compound, method, remark, result
the Σ39 (111) twist grain boundary in fcc Al, DFT (r2SCAN), -, radius of the largest sphere that contains no nucleus 2.02 angstrom
Σ51 (117)[1-10] symmetric tilt grain boundary in CsCl-type RuAl, DFT (r2SCAN), -, radius of the largest sphere that contains no nucleus 2.03 angstrom
the (103)[010] symmetric tilt grain boundary in β-Sn, DFT (r2SCAN), r2SCAN puts another bulk phase lower; may depend on the cell's size, radius of the largest sphere that contains no nucleus 2.78 angstrom
rock-salt TiN Σ17 (223)[1-10] symmetric tilt grain boundary, DFT (r2SCAN), -, radius of the largest sphere that contains no nucleus 1.96 angstrom
Σ9 (221)[1-10] symmetric tilt grain boundary in fluorite CoSi2, DFT (r2SCAN), may include another fault beside the boundary; a lower structure may exist, radius of the largest sphere that contains no nucleus 2.41 angstrom
Σ3 (55-1)/(117)[1-10] asymmetric tilt grain boundary in fluorite NiSi2, DFT (r2SCAN), -, radius of the largest sphere that contains no nucleus 2.46 angstrom
Σ49 (853)[-111] symmetric tilt grain boundary in bcc Mo, DFT (r2SCAN), -, radius of the largest sphere that contains no nucleus 2.13 angstrom
Σ51 (772)[1-10] symmetric tilt grain boundary in bcc W, DFT (r2SCAN), -, radius of the largest sphere that contains no nucleus 2.16 angstrom
MnP-type NiSi 113° (-1 0 2)/(0 2 -1) asymmetric GB, DFT (r2SCAN), -, largest Voronoi-vertex distance to the nearest nucleus 2.19 angstrom
(30-31)/(30-31) symmetric tilt interface with common [1-210] axis between two grains of hcp Zr, DFT (r2SCAN), r2SCAN puts another bulk phase lower; a lower structure may exist; may depend on the cell's size, radius of the largest sphere that contains no nucleus 2.28 angstrom
high-angle Σ5 (310)[001] symmetric tilt GB of fcc Ag, DFT (r2SCAN), -, radius of the largest sphere that contains no nucleus 2.33 angstrom
Σ93 (825)[11-2] symmetric tilt grain boundary in fcc Cu, DFT (r2SCAN), -, radius of the largest sphere that contains no nucleus 1.95 angstrom